Calculated properties

PBEsol on HSE06 geometries run on SiO2/4H-SiC (polar faces, model 4), regular C-C bond with added H (charge -1; 0.5 Å into the 4H-SiC from the interface at the Si face (0001) of 4H-SiC; nearest its centre are C at 0.5 Å, H at 1.0 Å and C at 1.2 Å) in a stack (remark: atoms' shifts narrowly missed their lab check; one small model of the interface; the named bond stays whole, and another breaks) finished: initial-state C 1s core-level shift (CLS) in binding energy due to the defect for a single atom at 3.9 Å from its centre (higher in value of 2 inequivalent sites there) = -0.37 eV